First-principles data

- 4H-SiC, phosphorus-germanium pair (P_{Si}–Ge_{Si}), 4H polytype, charge state +1, point group Cs: r²SCAN ⟨d(P–C)⟩ over 4 C neighbors of the defect P 1.817 angstrom, net integrated spin magnetization 0 μ_B
- O vacancy with added H and OH near the interface of GeO2 on Ge(001), distance from interface 1 into the amorphous GeO2: 0.4 Å: HSE (remark: one site in one model; this method missed its lab check) isotropic HFCC (73Ge) of the atom with the largest spin population, charge state +1 -144.4 MHz
- sphalerite (ZnS), sodium-silver pair (Na_{Zn}–Ag_{Zn}), lowest-energy configuration for each charge state: DD-r²SCAN (remark: the pair may not be bound; not checked against measurements) charge-state transition level (-1/-2) referenced to the VBM 1.50 eV, pressure dependence of the (-1/-2) level above E_V, d(E_T − E_V)/dP 8 meV/GPa, pressure dependence of the (-1/-2) level depth below E_C, d(E_C − E_T)/dP 54 meV/GPa
- the aqueous cleavage of the Ge-O bond of Ge(SiH3)3-OH (a cluster model of SiGe) by water, 3 further explicit waters, in pure water, an alternative to the lowest path found, associative path: ωB97M-V/C-PCM//B3LYP-D4 (remark: this method missed its lab check) overall free-energy barrier ΔG‡ (25 °C, largest climb from the reactants or any earlier minimum) 110.8 kJ/mol
- substrate-free Hf0.5Zr0.5O2 film 6 cation layers thick, cut parallel to the (101) plane of the tetragonal P42/nmc crystal, indexed on a 3.6 × 3.6 × 5.2 Å cell, Hf and Zr in alternate planes, with 2 H2O taken up on each face, doped with 1 Si for Hf per 45 Å² cell, dopants in the second cation layer at the face with the higher vacuum level before doping: r²SCAN+rVV10 (remark: not checked against measurements; sensitive to the arrangement of H; the k-mesh can miss a band edge) vacuum level minus VBM at the face whose vacuum level was higher before doping 7.11 eV, surface ionization energy, face with the lower undoped-film vacuum level 6.82 eV, electron affinity at the face with the higher pre-doping vacuum level 2.48 eV, electron affinity of the surface that had the lower vacuum level before doping 2.19 eV, theoretical bandgap energy (counting any surface states) 4.63 eV
- the reaction Ru(C2H5)Cp(CO)2* → RuCp(CO)2* + C2H5* on Ru(0001) precovered with 5.0 C2H5 per nm², 1.59 nm² cell: harmonic transition-state theory on optB88-vdW//rev-vdW-DF2 (remark: the same calculation in rev-vdW-DF2 missed its lab check on clean surfaces' barriers; the layer rearranges into a higher form than its reference, and a lower one may exist; the search may have missed a lower arrangement of the layer; any barrier to entering the layer is left out; may be too fast, as any rise to the separated fragments isn't counted) decadic logarithm of the reactive sticking coefficient at 300 °C in the absence of blocking by the layer -1.7
- Bi1 Sb1 Te3 [P2/m], cadmium on the antimony site (Cd_{Sb}), chemically ordered alloy: r²SCAN+rVV10 with HSE06 band edges (remark: this method missed its lab check) most positive stable charge state 0.00 e, lowest stable defect charge state -1 e
- non-crystalline In–Ga–Zn oxide with [In]:[Ga]:[Zn] = 10:1:1, O atom (neighbours Ga at 1.87 Å (which has 4 O), Ga at 1.88 Å (4 O), In at 2.07 Å (4 O)), pristine, quenched model 6, 1 eV broadening, energies calibrated against the measured ZnO peak: LAK with a full core hole on r²SCAN geometries (remark: not checked against measurements; a learned potential made the glass) O K-edge σ_abs at peak 1 of 4 0.95 Mb, O K-edge absorption cross section at the 2nd of 4 peaks 1.00 Mb, O K-edge NEXAFS cross section at the 3rd of 4 maxima 0.85 Mb, O K-edge NEXAFS peak height (absolute cross section, 4th of 4 peaks) 0.36 Mb